First-principles data

Q: What does HSE06 on r2SCAN geometries give for an In atom (bonded to 5 O; 2.90 Å from the defect) at interstitial H (charge -1; as H on metal; nearest metals In at 1.9 Å, In at 2.0 Å, In at 2.9 Å, In at 3.3 Å and In at 3.4 Å) in non-crystalline In$_{2}$O$_{3}$ (remark: such values missed their lab check, which had only other elements; a learned potential made the glass; the structure isn't a minimum in HSE06; usually not the lowest form at this charge)?
A: The indium-115 quadrupolar coupling C_Q is 278 MHz.

Task: estimate the RPBE//r2SCAN+rVV10 result for the etch step Cl2(g) → Cl (held as an anion, near the surface but with no covalent bond to it) + Cl (on 1 Se) (Cl2 breaking its Cl-Cl bond) on monolayer WSe2 (computational cell spanning 1.51 nm² in the surface plane) (remark: not checked against measurements).
Answer: barrier height ΔE‡ above the adsorbed pre-reaction complex 1.35 eV, barrier height relative to the separated reactants 1.38 eV and reverse barrier height 0.21 eV

Q: What does DFT (r2SCAN) give for the nitrogen-tantalum pair (N$_\text{O}$–Ta$_\text{Hf}$) in monoclinic hafnium dioxide [P2$_{1}$/c, No. 14] (O site, CN = 3 (Hf), d$_{avg}$ = 2.08 Å, M = 1 μB (q = +3), 0 μB (q = +2), metastable at q = +3) (remark: one charge is never the lowest (negative U); the pair isn't bound at some charges; the host also self-traps holes; such energies were too low in their lab check)?
A: The vertical photoionisation energy for hole release from charge state +3 is 1.82 eV.

Task: estimate the HSE06 on r2SCAN geometries result for an O atom (bonded to 1 In and 3 Ga; 2.87 Å from the defect) at an O vacancy holding one H (charge -1; as H on metal; the missing O was bonded to 1 In and 2 Ga; nearest metals Ga at 1.7 Å, Ga at 1.9 Å, In at 2.2 Å, In at 3.2 Å and Ga at 3.5 Å) in a-In-Ga-O (cation ratio In:Ga = 1:2) (remark: such values missed their lab check; a learned potential made the glass; the structure isn't a minimum in HSE06; metals trap two of the electrons, and in HSE06 such forms are almost never as stable as charge +1).
Answer: nuclear quadrupole coupling constant C_Q of ¹⁷O -1.32 MHz